Calculated properties

crystal & symmetry & case & method & result \\
\hline
Al2SiTe & I-42d & - & hybrid DFT (HSE06) & calculated band gap Eg 1.58 eV \\
NiAlSb & Pmma & no spin & r2SCAN+rVV10 & calculated band gap Eg 0.00 eV \\
Ni3FeGe3As & Pm & - & DFT (r2SCAN) & largest local moment 1.74 μ_B; net magnetization 0.00 T; magnitude of the spin polarisation P at the Fermi energy 0.00 %; FM stabilisation energy against the most favourable competing order -10 meV per magnetic atom \\
ZrSc2MgO6 & Ibca & - & DFT (r2SCAN) & magnetic moment 0.00 Bohr magnetons per atom \\